DFT results

| Compound | Space group | Case | Theory | Result |
|---|---|---|---|---|
| MgCd3TeS2Se | Pm | - | DFT-HSE06 | calculated band gap 1.85 eV |
| BaLaCuO4 | I4mm | +1% biaxial strain in the (001) plane | DFT-r2SCAN | mean density of states in a window of roughly ±0.2 eV centred on E_F 0.247 states/eV per atom; strain energy per atom 1.282 meV per atom; mean in-plane normal stress in the tension-positive convention 1.558 GPa |